First-principles data

HSE06 run on Pt6SnPb5 (R32) finished: average DOS within approximately ±0.4 eV of the Fermi level = 0.360 states/eV per atom